C14H10N4Se4 [P-1]; HSE06+D3(BJ); density of electronic states g(E) within roughly 0.4 eV on either side of the Fermi level 0.109 states/eV per atom